Calculated properties

a single Mo adatom on W(110) with Mn in a quarter of its top layer
functional: transition-state theory on r²SCAN+rVV10 with PBEsol's prefactor
remark: not checked against measurements; the added element's arrangement is assumed
site-to-site jump frequency per path along the easiest direction at 25 °C: 0.042 s⁻¹
site-to-site jump frequency per path along the easiest direction at 100 °C: 24 s⁻¹
site-to-site jump frequency per path along the easiest direction at 250 °C: 34000 s⁻¹
site-to-site jump frequency per path along the easiest direction at 400 °C: 1.9e+06 s⁻¹

amorphous Ga2O3, O atom (bonded to 3 Ga; 2.74 Å from the defect) at interstitial H (charge -1; as H on metal; nearest metals Ga at 1.6 Å, Ga at 1.9 Å, Ga at 2.8 Å, Ga at 2.9 Å and Ga at 2.9 Å)
functional: LAK on r²SCAN geometries
remark: such values missed their lab check; a learned potential made the glass; usually not the lowest form at this charge
¹⁷O quadrupole coupling C_Q (eQV_zz/h): 4.63 MHz